We ran rVV10 on Ti3S3SeTe2 in P31m, no. 157 and found that its N(E) within ~0.2 eV of E_F is 0.415 states/eV per atom, its Hill shear modulus is 20.08 GPa, its Young's modulus (Voigt–Reuss–Hill average) is 50.35 GPa, its stiffness matrix element C11 is 96.13 GPa, its stiffness matrix element C12 is 24.94 GPa and its stiffness matrix element C13 is 12.89 GPa.